Calculated properties

compound; theory; remark; result
Nb (110)/As2Te3 (201); r²SCAN+rVV10 with HSE06 band edges; this method failed a lab check: a barrier's change between two metals on one substrate; "Schottky barrier height for electrons 0.24 eV; Schottky barrier height for holes 0.42 eV"
CaCd electrode on a-SiO2; r²SCAN with HSE06 band edges; "a learned potential made the glass; doubtful"; Schottky barrier height for holes 6.212 eV
interface of Si1−xSnx (x = 0.0625) with Si1−xGex (x = 0.625) on a (001) Si0.5Ge0.5 substrate; HSE06+SOC; -; "CBO (Si0.375Ge0.625 − Si0.9375Sn0.0625) 0.405 eV; VBO (Si0.9375Sn0.0625 − Si0.375Ge0.625) -0.328 eV; theoretical band gap E_g of Si0.9375Sn0.0625 0.859 eV; theoretical band gap E_g of Si0.375Ge0.625 0.936 eV"
a-Hf0.8Al0.2O1.16N0.5 on top of GaN; r²SCAN with hybrid band edges; a learned potential made the glass; VBO (hole barrier) 0.17 eV